1. KNaH2O2 (Pm): DFT-PBEsol ⟨d_NN⟩ (K site, 15-fold coordination) 2.919 angstrom
2. WMoS2Se2 (Pm), +1.5% biaxial strain in the (001) plane: GFN1-xTB (tight binding) (remark: doubtful: it relaxed to a cell whose proportions differ from the given one's by over 8%) CBM effective mass 0.78 mₑ